DFT results

DFT (PBEsol) gives GaAlBi2 (space group R3m) a formation energy of 0.08 eV per atom.
hybrid DFT (HSE06) gives Sn3Ge5 (space group I-42m) a formation energy of 0.28 eV per atom.
LAK predicts that La2PtCuGe2 (space group P-6m2) has a formation energy of -0.96 eV per atom.
DFT-LDA predicts that PbTiAlSnO6 (space group Pm) (remark: doubtful: it includes the strain energy of another functional's geometry) has a formation energy of -2.45 eV per atom.
DFT (r2SCAN) predicts that Ti2Pd2Zn2InAl (space group P-4m2) has a formation energy of -0.47 eV per atom.
DFT (PBEsol) gives Ba4CaTe5 (space group I4/mmm) a formation energy of -1.73 eV per atom.
PET-OMat-S (machine-learned potential) predicts that TiMoN (space group P31m) has a formation energy of -0.95 eV per atom.
RPA@r2SCAN predicts that PtAlSn (space group F-43m) has a formation energy of -0.71 eV per atom.